amorphous InGaZnO4 of low density (4.75 g/cm³), In atom (with a share of the trapped electrons; neighbours O at 2.12, 2.18 and 2.30 Å; nearest metal Ga at 3.04 Å; 1.62 Å from the defect) at an O vacancy (charge 0; the missing O was bonded to 3 In and 1 Ga; nearest metals In at 1.6 Å, In at 2.2 Å, In at 2.5 Å, Ga at 2.6 Å and Zn at 3.4 Å) by r2SCAN ΔSCF (remark: not checked against measurements; a learned potential made the glass) -> In 3d core-level binding energy shift relative to the In average in the defect-free film -0.58 eV
amorphous mixed oxide of indium, gallium and zinc in the atomic proportions 4:1:1, In atom (with a share of the trapped electrons; neighbours O at 2.07, 2.10, 2.30 and 2.43 Å; nearest metal Ga at 2.80 Å; 1.67 Å from the defect) at an O vacancy (charge 0; the missing O was bonded to 1 In, 1 Ga and 2 Zn; nearest metals Ga at 1.6 Å, In at 1.7 Å, Zn at 2.4 Å, Zn at 2.5 Å and Zn at 3.5 Å) by HSE06 ΔSCF on r2SCAN geometries (remark: not checked against measurements; a learned potential made the glass) -> In 3d core-level binding energy shift relative to the In average in the defect-free film -0.31 eV
a-In-Ga-O (cation ratio In:Ga = 3:1), In atom (neighbours O at 2.17, 2.17, 2.23, 2.24, 2.27 and 2.62 Å; H at 2.00 Å; nearest metal In at 3.29 Å; 2.0 Å from the defect) at an O vacancy holding one H (charge +1; as H on metal; the missing O was bonded to 3 In; nearest metals In at 2.0 Å, In at 2.1 Å, In at 2.2 Å, In at 3.7 Å and In at 3.7 Å) by r2SCAN ΔSCF (remark: not checked against measurements; a learned potential made the glass; without the cell's charged background, about 0.2 eV higher per unit of positive charge) -> In 3d core-level binding energy shift relative to the In average in the defect-free film 0.30 eV
amorphous In-Zn oxide (In:Zn = 2:1), In atom (with a share of the trapped electrons; neighbours O at 2.08, 2.13 and 2.13 Å; nearest metal In at 2.71 Å; 3.49 Å from the defect) at interstitial H (charge -1; as a hydroxyl; nearest metals Zn at 2.2 Å, In at 2.6 Å, Zn at 2.9 Å, In at 3.1 Å and In at 3.1 Å) by LAK ΔSCF on r2SCAN geometries (remark: not checked against measurements; a learned potential made the glass; the structure isn't a minimum in HSE06; it may ionize in a larger cell; metals trap two of the electrons, and in HSE06 such forms are almost never as stable as charge +1; includes a lasting rearrangement of the glass; without the cell's charged background, about 0.2 eV higher per unit of positive charge) -> In 3d core-level binding energy shift relative to the In average in the defect-free film -0.06 eV
bixbyite In2O3 (Ia-3), P on In's site, charge +2, on the In site with 6 O at 2.13 to 2.23 Å, atom: In with 6 O at 2.08 to 2.60 Å, 3.8 Å from the defect by r2SCAN ΔSCF (remark: such values missed their lab check, which had only other elements) -> ΔEB(In 3d) relative to the same site in the perfect lattice 0.98 eV, ΔEB(In 3d) relative to the perfect-crystal In site average 0.99 eV, initial-state contribution to the In 3d core-level shift relative to the same site in the perfect crystal 1.00 eV, final-state contribution to the In 3d core-level shift relative to the same site in the perfect crystal -0.02 eV
amorphous mixed oxide of indium, gallium and zinc in the atomic proportions 4:2:3, In atom (neighbours O at 2.10, 2.13, 2.21, 2.21, 2.23 and 2.36 Å; nearest metal Zn at 2.98 Å), no defects, quench #4 by HSE06 ΔSCF on r2SCAN geometries (remark: not checked against measurements; a learned potential made the glass) -> In 3d core-level binding energy shift relative to the In average in the defect-free film -0.01 eV
amorphous mixed oxide of indium, gallium and zinc in the atomic proportions 10:1:1, In atom (neighbours O at 2.13, 2.15, 2.16 and 2.17 Å; H at 1.82 Å; nearest metal In at 3.17 Å; 1.82 Å from the defect) at an O vacancy holding one H (charge -1; as H on metal; the missing O was bonded to 3 In; nearest metals In at 2.1 Å, In at 2.2 Å, In at 2.3 Å, In at 2.6 Å and In at 3.6 Å) by LAK ΔSCF on r2SCAN geometries (remark: not checked against measurements; a learned potential made the glass; it may ionize in a larger cell; metals trap two of the electrons, and in HSE06 such forms are almost never as stable as charge +1; without the cell's charged background, about 0.2 eV higher per unit of positive charge) -> In 3d core-level binding energy shift relative to the In average in the defect-free film 0.37 eV
amorphous In-Ga-Zn oxide (In:Ga:Zn = 5:1:3), In atom (with a share of the trapped electrons; neighbours O at 2.12, 2.27, 2.29, 2.34 and 2.36 Å; nearest metal Zn at 2.84 Å; 2.01 Å from the defect) at an O vacancy (charge 0; the missing O was bonded to 3 In; nearest metals In at 2.0 Å, Zn at 2.2 Å, In at 2.4 Å, In at 2.5 Å and In at 2.9 Å) by LAK ΔSCF on r2SCAN geometries (remark: not checked against measurements; a learned potential made the glass; the structure isn't a minimum in HSE06; it may ionize in a larger cell) -> In 3d core-level binding energy shift relative to the In average in the defect-free film -0.67 eV
amorphous In-Ga-Zn oxide (In:Ga:Zn = 2:2:1), In atom (with a share of the trapped electrons; neighbours O at 2.14, 2.17 and 2.20 Å; nearest metal Ga at 2.71 Å; 5.78 Å from the defect) at interstitial H (charge -1; as a hydroxyl; nearest metals Zn at 2.5 Å, In at 2.7 Å, Zn at 2.7 Å, In at 3.0 Å and Ga at 3.1 Å) by HSE06 ΔSCF on r2SCAN geometries (remark: not checked against measurements; a learned potential made the glass; metals trap two of the electrons, and in HSE06 such forms are almost never as stable as charge +1; without the cell's charged background, about 0.2 eV higher per unit of positive charge) -> In 3d core-level binding energy shift relative to the In average in the defect-free film -0.19 eV
amorphous mixed oxide of indium, gallium and zinc in the atomic proportions 1:3:2, In atom (with a share of the trapped electrons; neighbours O at 2.25, 2.30, 2.35, 2.56 and 2.64 Å; nearest metal Zn at 2.84 Å; 3.27 Å from the defect) at interstitial H (charge -1; as a hydroxyl; nearest metals Ga at 2.3 Å, Zn at 2.6 Å, Ga at 2.7 Å, Zn at 2.9 Å and Zn at 3.3 Å) by LAK ΔSCF on r2SCAN geometries (remark: not checked against measurements; a learned potential made the glass; metals trap two of the electrons, and in HSE06 such forms are almost never as stable as charge +1; without the cell's charged background, about 0.2 eV higher per unit of positive charge) -> In 3d core-level binding energy shift relative to the In average in the defect-free film -0.44 eV